Simulation summary

Ta7BiO19 (space group P-6c2), W on the Ta site (W_Ta), site 2c at 1/3 2/3 0
functional: DD-RSH-CAM
trap level E_t − E_v (+/0): 3.59 eV
trap depth E_c − E_t (+/0): 1.65 eV
trap level E_t − E_v (0/−): 4.02 eV
trap depth E_c − E_t (0/−): 1.22 eV
trap level E_t − E_v (−/2−): 4.52 eV
trap depth E_c − E_t (−/2−): 0.72 eV

TaI2Cl2 (space group Immm), Se on the Cl site (Se_Cl)
functional: r2SCAN+rVV10 with HSE06 band edges
trap level E_t − E_v (+/0): 0.54 eV
trap depth E_c − E_t (+/0): 1.46 eV
trap level E_t − E_v (0/−): 1.15 eV
trap depth E_c − E_t (0/−): 0.85 eV

alpha-Al2O3 (space group R-3c), N on O's site next to Zn on Al's site
functional: HSE06 hybrid DFT
trap level E_t − E_v (2+/0): 1.66 eV
trap depth E_c − E_t (2+/0): 6.45 eV
trap level E_t − E_v (0/−): 2.04 eV
trap depth E_c − E_t (0/−): 6.06 eV
trap level E_t − E_v (−/2−): 3.77 eV
trap depth E_c − E_t (−/2−): 4.33 eV

ZnInGaO4 (space group R3m), interstitial O
functional: r2SCAN with HSE06 band edges
trap level E_t − E_v (+/0): 1.23 eV
trap depth E_c − E_t (+/0): 1.78 eV
trap level E_t − E_v (0/2−): 2.61 eV
trap depth E_c − E_t (0/2−): 0.40 eV

AlZn2CuSe4 (space group I-42m), Si on the Al site (Si_Al)
functional: r2SCAN with HSE06 band edges
remark: further charges may be stable
trap level E_t − E_v (+/−): 2.04 eV
trap depth E_c − E_t (+/−): 0.20 eV

CaP (space group P-62m), O on P's site, site 4h at 1/3 2/3 0.2
functional: HSE06 hybrid DFT
remark: further charges may be stable
trap level E_t − E_v (+/−): 0.13 eV
trap depth E_c − E_t (+/−): 0.87 eV

SnMg6O8 (space group Fm-3m), Sn-on-Mg antisite defect (Sn_Mg)
functional: HSE06 hybrid DFT
remark: further charges may be stable; The perfect crystal gains by a distortion that a defect or a carrier set off in another calculation, so it is probably unstable at 0 K, and these numbers are for the undistorted form
trap level E_t − E_v (2+/0): 3.95 eV
trap depth E_c − E_t (2+/0): 1.62 eV

ordered GaAs0.875P0.125 (space group F-43m), Mg on the Ga site (Mg_Ga), site 16e at 0.62 0.62 0.62
functional: r2SCAN with HSE06 band edges
trap level E_t − E_v (0/−): 0.03 eV
trap depth E_c − E_t (0/−): 1.46 eV

Nb3Sc11O24 (space group P1), Mg on the Sc site (Mg_Sc), site 1a at 0.02 0.8 0.68
functional: DD-RSH-CAM
trap level E_t − E_v (2+/+): 1.46 eV
trap depth E_c − E_t (2+/+): 4.36 eV
trap level E_t − E_v (+/0): 1.66 eV
trap depth E_c − E_t (+/0): 4.15 eV
trap level E_t − E_v (0/−): 1.78 eV
trap depth E_c − E_t (0/−): 4.04 eV

AgCuGa2Te2Se2 (space group C2), N on Se's site
functional: HSE06 hybrid DFT
trap level E_t − E_v (0/−): 0.04 eV
trap depth E_c − E_t (0/−): 1.15 eV

KGeO5P (space group Pna21), vanadium on the Ge site, site 4a at 0.13 0.5 0.56
functional: HSE06 hybrid DFT
trap level E_t − E_v (+/0): 1.74 eV
trap depth E_c − E_t (+/0): 3.90 eV
trap level E_t − E_v (0/−): 3.46 eV
trap depth E_c − E_t (0/−): 2.18 eV

VZn2BiO6 (space group P-1), vanadium-on-Zn antisite defect, site 2i at 0.28 0.39 0.67
functional: HSE06 hybrid DFT
trap level E_t − E_v (3+/2+): 1.54 eV
trap depth E_c − E_t (3+/2+): 2.50 eV
trap level E_t − E_v (2+/+): 2.19 eV
trap depth E_c − E_t (2+/+): 1.86 eV
trap level E_t − E_v (+/0): 2.97 eV
trap depth E_c − E_t (+/0): 1.08 eV

MgO (space group Fm-3m), B-Ti pair (B_Mg–Ti_Mg)
functional: HSE06 hybrid DFT
remark: B_Mg–Ti_Mg can rearrange into a lower defect
trap level E_t − E_v (3+/2+): 3.04 eV
trap depth E_c − E_t (3+/2+): 3.50 eV
trap level E_t − E_v (2+/+): 4.89 eV
trap depth E_c − E_t (2+/+): 1.65 eV
trap level E_t − E_v (+/0): 5.72 eV
trap depth E_c − E_t (+/0): 0.83 eV

quartz-type BAsO4 (space group P3121), C on the O site (C_O), site 6c at 0.13 0.72 0.29
functional: r2SCAN with HSE06 band edges
remark: further charges may be stable
trap level E_t − E_v (2+/0): 2.67 eV
trap depth E_c − E_t (2+/0): 3.90 eV
trap level E_t − E_v (0/−): 4.47 eV
trap depth E_c − E_t (0/−): 2.09 eV
trap level E_t − E_v (−/2−): 5.11 eV
trap depth E_c − E_t (−/2−): 1.46 eV

AgCuAl2Se4 (space group I-42m), Co on Cu's site
functional: HSE06 hybrid DFT
trap level E_t − E_v (+/0): 1.04 eV
trap depth E_c − E_t (+/0): 0.71 eV

wurtzite ZnO (space group P63mc), Mg on Zn's site next to Na on Zn's site
functional: PBE0
remark: a level of Mg_Zn–Na_Zn(0) may be missing
trap level E_t − E_v (0/−): 0.45 eV